Compound, Case, Functional, Ge(central)–Si(leaving) bond length [Å]
the second intermediate in the aqueous oxidation of the Ge-Si bond of Ge(SiH3)2(OH)-SiH3 (a cluster model of SiGe) by H2O2 with F⁻, "3 further explicit waters, etchant at 1 mol/L, its parts already together, multistep oxidation; at this point: with the bond broken and nothing in its place", B3LYP-D4/C-PCM, 3.118